Within PBEsol+DMFT, S4 V5 in #87 (biaxially strained by -1.2% in the (100) plane) is found to have a largest long-lived d-shell local moment in the paramagnetic state of 0.237 Bohr magnetons, a maximum short-time (τ = 0) d-shell moment of 1.849 Bohr magnetons and a mass enhancement m*/m of 1.302.
Within PBEsol+DMFT, Co5 Ru1 in #65 is found to have a largest long-lived d-shell local moment in the paramagnetic state of 0.709 Bohr magnetons, a maximum short-time (τ = 0) d-shell moment of 1.628 Bohr magnetons and a mass enhancement m*/m of 2.062.
rhombohedral LaNiO3 (biaxially strained by +1.5% in the (0001) plane) was studied in PBEsol+DMFT, where its largest long-lived d-shell local moment in the paramagnetic state equals 0.578 Bohr magnetons, its maximum short-time (τ = 0) d-shell moment equals 1.357 Bohr magnetons and its mass enhancement m*/m equals 2.766.
BaYMn4P4 in P4/mmm (at 3 GPa) was studied in PBEsol+DMFT, where its largest long-lived d-shell local moment in the paramagnetic state equals 1.139 Bohr magnetons, its maximum short-time (τ = 0) d-shell moment equals 2.188 Bohr magnetons and its mass enhancement m*/m equals 2.578.
Cr1 Hf1 Ti1 in #74 was studied in PBEsol+DMFT, where its largest long-lived d-shell local moment in the paramagnetic state equals 0.643 Bohr magnetons, its maximum short-time (τ = 0) d-shell moment equals 2.134 Bohr magnetons and its mass enhancement m*/m equals 1.308.
Within PBEsol+DMFT, Co3 N1 in #182 is found to have a largest long-lived d-shell local moment in the paramagnetic state of 0.517 Bohr magnetons, a maximum short-time (τ = 0) d-shell moment of 1.553 Bohr magnetons and a mass enhancement m*/m of 2.054.
Li1 Pd1 V2 in #123 was studied in PBEsol+DMFT, where its largest long-lived d-shell local moment in the paramagnetic state equals 0.514 Bohr magnetons, its maximum short-time (τ = 0) d-shell moment equals 2.035 Bohr magnetons and its mass enhancement m*/m equals 1.486.
Y2ScNi9 in R-3m (at 3 GPa) was studied in PBEsol+DMFT, where its largest long-lived d-shell local moment in the paramagnetic state equals 0.124 Bohr magnetons, its maximum short-time (τ = 0) d-shell moment equals 1.016 Bohr magnetons and its mass enhancement m*/m equals 1.522.
Mo1 Nb1 S6 W1 in #156 (-3% uniaxial deformation along [11-20]) was studied in PBEsol+DMFT, where its largest long-lived d-shell local moment in the paramagnetic state equals 0.196 Bohr magnetons and its maximum short-time (τ = 0) d-shell moment equals 1.688 Bohr magnetons.
Within PBEsol+DMFT, Nb2WMo in P4/mmm is found to have a largest long-lived d-shell local moment in the paramagnetic state of 0.049 Bohr magnetons, a maximum short-time (τ = 0) d-shell moment of 1.750 Bohr magnetons and a mass enhancement m*/m of 1.061.
Cr1 Hf1 N3 Nb1 in #5 was studied in PBEsol+DMFT, where its largest long-lived d-shell local moment in the paramagnetic state equals 2.436 Bohr magnetons and its maximum short-time (τ = 0) d-shell moment equals 2.823 Bohr magnetons.
Within PBEsol+DMFT, VSn2PtSe8 in P3m1 (+1.6% uniaxial strain along [0001]) is found to have a largest long-lived d-shell local moment in the paramagnetic state of 1.598 Bohr magnetons, a maximum short-time (τ = 0) d-shell moment of 2.227 Bohr magnetons and a mass enhancement m*/m of 2.664.
Within PBEsol+DMFT, Mn1 Pt7 in #139 (in the TiPt7 lattice) is found to have a largest long-lived d-shell local moment in the paramagnetic state of 4.024 Bohr magnetons and a maximum short-time (τ = 0) d-shell moment of 4.121 Bohr magnetons.
Ti2NbCu12 in I4/m (at 15 GPa) was studied in PBEsol+DMFT, where its largest long-lived d-shell local moment in the paramagnetic state equals 0.246 Bohr magnetons, its maximum short-time (τ = 0) d-shell moment equals 1.770 Bohr magnetons and its mass enhancement m*/m equals 1.147.
Within PBEsol+DMFT, Sc2TaFe in Imm2 is found to have a largest long-lived d-shell local moment in the paramagnetic state of 0.199 Bohr magnetons, a maximum short-time (τ = 0) d-shell moment of 1.708 Bohr magnetons and a mass enhancement m*/m of 1.116.
Within PBEsol+DMFT, Fe1 O6 Sc2 V1 in #146 is found to have a largest long-lived d-shell local moment in the paramagnetic state of 4.725 Bohr magnetons and a maximum short-time (τ = 0) d-shell moment of 4.753 Bohr magnetons.
As1 C2 Mn4 Ni1 in #187 was studied in PBEsol+DMFT, where its largest long-lived d-shell local moment in the paramagnetic state equals 2.409 Bohr magnetons and its maximum short-time (τ = 0) d-shell moment equals 2.878 Bohr magnetons.
Ba1 Hf1 Nb1 O6 Pb1 in #119 was studied in PBEsol+DMFT, where its largest long-lived d-shell local moment in the paramagnetic state equals 0.404 Bohr magnetons, its maximum short-time (τ = 0) d-shell moment equals 1.477 Bohr magnetons and its mass enhancement m*/m equals 1.390.
Fe1 Hf1 Pd6 in #123 (biaxially strained by -2.4% in the (001) plane) was studied in PBEsol+DMFT, where its largest long-lived d-shell local moment in the paramagnetic state equals 2.987 Bohr magnetons and its maximum short-time (τ = 0) d-shell moment equals 3.090 Bohr magnetons.
Within PBEsol+DMFT, Ge6 Pd6 Ti1 in #191 is found to have a largest long-lived d-shell local moment in the paramagnetic state of 0.762 Bohr magnetons, a maximum short-time (τ = 0) d-shell moment of 1.750 Bohr magnetons and a mass enhancement m*/m of 1.386.
Fe3 Ni2 Pd3 Pt2 in #6 ([100]–[010] shear strain: +5.4%) was studied in PBEsol+DMFT, where its largest long-lived d-shell local moment in the paramagnetic state equals 2.754 Bohr magnetons and its maximum short-time (τ = 0) d-shell moment equals 2.913 Bohr magnetons.
Fe1 Sn8 in #189 was studied in PBEsol+DMFT, where its largest long-lived d-shell local moment in the paramagnetic state equals 0.629 Bohr magnetons, its maximum short-time (τ = 0) d-shell moment equals 1.849 Bohr magnetons and its mass enhancement m*/m equals 1.294.
Within PBEsol+DMFT, In2MoWN6 in R3 is found to have a largest long-lived d-shell local moment in the paramagnetic state of 0.000 Bohr magnetons and a maximum short-time (τ = 0) d-shell moment of 1.658 Bohr magnetons.
Co2 Ga2 Ir2 Mn1 Zn1 in #99 was studied in PBEsol+DMFT, where its largest long-lived d-shell local moment in the paramagnetic state equals 3.455 Bohr magnetons and its maximum short-time (τ = 0) d-shell moment equals 3.641 Bohr magnetons.